When CrB-type HfAl (temperature: 300, mass of: Al, mass: 90.0) is calculated with Boltzmann equation in r2SCAN, with Al's mass set to 90 (remark: without scattering by electrons; metallic, and in good metals electrons carry most of the heat; the lattice part leaves out scattering by electrons, so may be too high), the κl,avg (300 K, BTE, r2SCAN, mass of one element modified) is 8.84 W/(m K), the maximum directional κL at 300 K from the r2SCAN phonon Boltzmann transport equation with one element's mass modified is 12.63 W/(m K), the lowest directional κL at 300 K (r2SCAN, phonon BTE, mass of one element altered) is 5.77 W/(m K), the ratio of κph along the most conductive direction to that along the least conductive at 300 K with one element assigned a different mass (Boltzmann transport, r²SCAN meta-GGA) is 2.19, the r2SCAN BTE isotope-pure κph at T = 300 K, averaged over directions, with one element assigned a different mass is 8.88 W/(m K) and the lattice thermal conductivity along the a axis at 300 K from the Boltzmann transport equation in r2SCAN with the atomic mass of one element changed is 8.12 W/(m K).